Formula & Case & Method & Remark & Standard deviation across samples of the minimum formation energy over all sites, charge +1 [eV] & Sample-to-sample standard deviation of the defect formation energy at the lowest-energy site (q = -1, only hydride configurations counted at q = -1) [eV] \\
\hline
H_i defect in amorphous In-Si oxide, cation ratio In:Si = 14:1 & Fermi level at the conduction band minimum, against ½H2 & r2SCAN meta-GGA & a learned potential made the glass; not checked against measurements & 0.12 & 0.30 \\